{"compound": "NiPd8Al", "space_group": "Cmmm", "method": "GGA-PBE", "net magnetization [Bohr magnetons per atom]": 0.15}
{"compound": "BeCO3", "space_group": "P3121", "method": "r²SCAN", "net magnetization [Bohr magnetons per atom]": 0.00}
{"compound": "Na4SiSe4", "space_group": "P42/nmc", "method": "r2SCAN+rVV10", "net magnetization [Bohr magnetons per atom]": 0.00}
{"compound": "ZnMn3O4", "space_group": "P-43m", "method": "r2SCAN+U", "net magnetization [Bohr magnetons per atom]": 0.00}
{"compound": "BaCdAs", "space_group": "C2/m", "method": "r²SCAN", "net magnetization [Bohr magnetons per atom]": 0.00}
{"compound": "CdMnTe2", "space_group": "Pmc21", "method": "r2SCAN+rVV10", "net magnetization [Bohr magnetons per atom]": 0.00}
{"compound": "Na2HgCl4", "space_group": "Pbam", "method": "r²SCAN", "net magnetization [Bohr magnetons per atom]": 0.00}
{"compound": "NaSr2Ni3", "space_group": "P63/mmc", "method": "r²SCAN", "net magnetization [Bohr magnetons per atom]": 0.00}
{"compound": "AlRhSe3", "space_group": "Pna21", "method": "r²SCAN", "net magnetization [Bohr magnetons per atom]": 0.00}
{"compound": "POBrCl4", "space_group": "Cm", "method": "optB86b-vdW", "net magnetization [Bohr magnetons per atom]": 0.00}
{"compound": "YMnNi", "space_group": "P63/mmc", "method": "r²SCAN", "net magnetization [Bohr magnetons per atom]": 1.20}
{"compound": "Cs5NaAs2", "space_group": "R-3m", "method": "r2SCAN+rVV10", "net magnetization [Bohr magnetons per atom]": 0.00}
{"compound": "NaFeCl4", "space_group": "P21/c", "method": "r2SCAN+U+rVV10", "net magnetization [Bohr magnetons per atom]": 0.00}
{"compound": "TlCu2F5", "space_group": "C2/c", "method": "r²SCAN", "net magnetization [Bohr magnetons per atom]": 0.00}
{"compound": "RhMoCl6", "space_group": "P2/c", "method": "r2SCAN+rVV10", "net magnetization [Bohr magnetons per atom]": 0.00}
{"compound": "ScSBr", "space_group": "Pmmn", "method": "GGA-PBE", "net magnetization [Bohr magnetons per atom]": 0.00}